{"formula": "Co1 S1 Sb1", "sg": "No. 198", "observed": "Co1 S1 Sb1 (pararammelsbergite type, Pbca): band gap = 0.5 eV (thermal gap, from data above 600 K, resistivity vs temperature)", "xc": "HSE06 hybrid DFT", "calculated width of the largest electronic gap close to E_F [eV]": 1.444, "calculated HOMO-LUMO gap [eV]": 1.444}
{"formula": "Ge1 Si5 W3(010)", "sg": "No. 8", "case": "film thickness 4.6 Å", "xc": "GGA-PBEsol", "E_surf [J m⁻²]": 2.32}
{"formula": "rocksalt NiO(001)", "case": "film thickness 6.3 Å", "xc": "revPBE", "remark": "not the ground state; doubtful", "net magnetization [μB/atom]": 0.82}
{"formula": "ordered Al0.5In0.25Ga0.25Te0.75Se0.25", "sg": "No. 71", "xc": "r2SCAN meta-GGA", "cell length a [Å]": 5.844, "lattice constant b [Å]": 5.906, "c-axis lattice parameter [Å]": 11.70, "ρ [g/cm^3]": 5.757, "nearest-neighbor distance averaged over all atoms [Å]": 2.842, "minimum distance between any two atoms [Å]": 2.756}
{"formula": "ordered Hf0.5Zr0.5O2(110)", "sg": "No. 88", "case": "film thickness 7.2 Å", "xc": "GGA-PBE", "IP [eV]": 5.95}
{"formula": "CaSrO4", "sg": "I422", "case": "(100) surface, 7.3 Å film", "xc": "GGA-PBEsol", "nearest-neighbor distance averaged over all atoms [Å]": 1.811, "film thickness measured between the outermost atomic centers [Å]": 5.563, "minimum distance between any two atoms [Å]": 1.487}
{"formula": "ordered Sn0.5Ge0.5Sb2Te4", "sg": "No. 8", "xc": "PBE+D3(BJ)", "ΔE_f [eV atom⁻¹]": -0.14}
{"formula": "GaAl2Sb3", "sg": "P3m1", "case": "(11-20) surface, 8.7 Å film", "xc": "GGA-PBE", "IP [eV]": 4.58}